Simulation summary

DFT (r2SCAN) predicts that InAlP2 (P-4m2) with a substitutional Ge concentration of 6.8×10²⁰/cm³ (6.25% of Al lattice sites) (non-SOC calculation, ordered alloy host at its undoped r2SCAN lattice constants, periodic neutral impurity array) (remark: not checked against measurements) has an energy of the conduction valley at 0.21 of the way from Γ to Z relative to the band edge in the undoped host of 0.134 eV, a change in the conduction valley energy at 0.21 of the Γ→Z path relative to the band edge due to doping of -0.020 eV, a R-valley energy referenced to the CBM in the undoped host of 0.267 eV and a doping-induced change in the R conduction-valley energy relative to the CBM of 0.010 eV.